Simulation summary

With DD-PBE0 on HSE06 geometries, we obtain for a nearest-neighbor Ti_In–O_i pair in bixbyite In2O3 (charge 0, spin 1/2, on the In site with 6 O at a mean 2.19 Å, about C1 symmetry, nucleus: In with 6 O at 2.13 to 2.21 Å, 2.15 Å from the atom with the most spin) (remark: this charge is never the stable one) a CQ(¹¹⁵In) of 186 MHz and a spin density integrated over the atom's Voronoi cell of -0.005 electrons.

With PBEsol on HSE06 geometries, we obtain for P_O in InGaZnO4 [P2/m, monoclinic] (Ga and Zn ordered in rows, charge +2, spin 1/2, on the O site with 2 Ga and 2 Zn at a mean 2.03 Å, about C1 symmetry, nucleus: In with 6 O at 2.06 to 2.38 Å, 3.06 Å from the atom with the most spin) (remark: this charge is never the stable one) a CQ(¹¹⁵In) of 202 MHz and a spin density integrated over the atom's Voronoi cell of 0.008 electrons.